Calculated properties

Q: What does r2SCAN+U give for Li4NiV3(PO4)4 [Pm]?
A: The distance between the nearest phosphorus and oxygen atoms is 1.52 angstrom, the distance between the nearest nickel and oxygen atoms is 2.05 angstrom, the distance between the nearest lithium and oxygen atoms is 2.07 angstrom and the distance between the nearest vanadium and oxygen atoms is 2.12 angstrom.

Task: estimate the r2SCAN result for La2Rh4GaGe3 [P-4m2].
Answer: distance between the nearest rhodium and germanium atoms 2.47 angstrom, distance between the nearest rhodium and gallium atoms 2.51 angstrom and distance between the nearest lanthanum and rhodium atoms 3.25 angstrom

Q: What does r2SCAN+rVV10 give for Rb$_2$Er$_2$ZrS$_6$ [No. 12]?
A: The distance between the nearest zirconium and sulfur atoms is 2.59 angstrom, the distance between the nearest erbium and sulfur atoms is 2.70 angstrom and the distance between the nearest rubidium and sulfur atoms is 3.28 angstrom.

Task: estimate the r2SCAN+U result for LaCr$_2$CmO$_6$ [No. 26].
Answer: distance between the nearest chromium and oxygen atoms 1.97 angstrom, minimum Cm–O interatomic distance 2.35 angstrom and distance between the nearest lanthanum and oxygen atoms 2.40 angstrom

Q: What does r2SCAN give for Zr$_4$CuZn [No. 97]?
A: The distance between the nearest copper and zinc atoms is 2.43 angstrom and the distance between the nearest zirconium and copper atoms is 2.89 angstrom.

Q: What does r2SCAN give for Li$_3$Tl$_2$ [No. 166]?
A: The distance between nearest lithium atoms is 2.77 angstrom and the distance between the nearest lithium and thallium atoms is 2.84 angstrom.

Task: estimate the r2SCAN result for IrGe [No. 194].
Answer: distance between the nearest iridium and germanium atoms 2.53 angstrom

Task: estimate the r2SCAN result for Sc$_4$SbTe$_2$Se [No. 10].
Answer: distance between the nearest scandium and selenium atoms 2.73 angstrom, distance between the nearest scandium and antimony atoms 2.85 angstrom and distance between the nearest scandium and tellurium atoms 2.95 angstrom

Q: What does r2SCAN+rVV10 give for Sr2Zn2Bi3 [Cmcm]?
A: The distance between nearest zinc atoms is 2.65 angstrom, the distance between the nearest zinc and bismuth atoms is 2.75 angstrom, the distance between the nearest strontium and bismuth atoms is 3.43 angstrom and the distance between the nearest strontium and zinc atoms is 3.43 angstrom.

Q: What does r2SCAN give for VCrAl [No. 156]?
A: The distance between the nearest vanadium and chromium atoms is 2.54 angstrom and the distance between nearest aluminum atoms is 2.63 angstrom.

Q: What does r2SCAN give for NiCu$_3$ [No. 139]?
A: The distance between nearest copper atoms is 2.49 angstrom and the distance between the nearest nickel and copper atoms is 2.49 angstrom.

Q: What does r2SCAN give for LaSc$_4$S$_6$ [No. 63]?
A: The distance between the nearest scandium and sulfur atoms is 2.58 angstrom and the distance between the nearest lanthanum and sulfur atoms is 2.85 angstrom.